First-principles data

crystal & space group & system & theory & volume [Å³ per atom] \\
\hline
Al1 Fe6 Ge1 & P4/mmm & - & r²SCAN & 12.1 \\
Li1 Mn3 O6 & I4$_1$/amd & - & r²SCAN & 10.2 \\
Cd1 Ni4 Sb12 & Im$\bar{3}$ & - & r2SCAN+rVV10 & 22.9 \\
6H-perovskite Ba$_3$NiRu$_2$O$_9$ & - & - & r²SCAN & 13.4 \\
Br6 Gd1 In1 & C2 & - & r2SCAN+rVV10 & 32.9 \\
Mg5Ga7O15(OH) & P1 & no spin & r²SCAN & 10.0 \\
Ca3AlAs3 & Pnma & - & r²SCAN & 24.5 \\
Ba7 Ga32 O56 Sn1 & C2 & no spin & r²SCAN & 14.9 \\
Dy1 K1 O4 Ti1 & Pbcm & - & r²SCAN & 13.4 \\
Al2 Cu1 V1 & P4/mmm & - & r²SCAN & 13.6 \\
Ag1 Cd2 In1 S4 & Cm & - & r2SCAN+rVV10 & 24.6 \\
Br4 O1 Rb1 W1 & C2 & - & r2SCAN+rVV10 & 27.6 \\
GdClF2 & Cmcm & - & r²SCAN & 16.4 \\
Ba2 F1 In1 O3 & P4/nmm & - & r2SCAN+rVV10 & 17.1 \\
Cr1 F7 Mg1 Na2 & Imma & - & r2SCAN+U & 12.2 \\
Na1 P1 Sn1 & P6$_3$mc & - & HSE06+D3 & 23.8 \\